With rev-vdW-DF2, we obtain for Mo(CO) adsorbed on Mo(110) precovered with 10.7 N per nm² (1.12 nm² cell) (remark: the surface itself rearranges; the layer has a lower arrangement that the search missed) a shortest adsorbate-surface Mo-Mo bond length of 2.61 angstrom, a Mo–C bond length in the adsorbate of 2.09 angstrom and a C–O bond length in the adsorbate of 1.15 angstrom.
Calculations on MoO(HCl)(NH2)Cl2 adsorbed on Mo/N-terminated β-Mo2N(001) with rev-vdW-DF2 yield a shortest adsorbate-surface Mo-Mo bond length of 2.79 angstrom, a minimum bond length from adsorbed-species chlorine to surface molybdenum of 2.46 angstrom, a minimum bond length from adsorbed-species nitrogen to surface molybdenum of 2.11 angstrom, a minimum bond length from adsorbed-species oxygen to surface molybdenum of 2.00 angstrom, a longest molybdenum-chlorine bond length in the adsorbate of 2.82 angstrom and a Cl–H bond length in the adsorbate of 1.36 angstrom.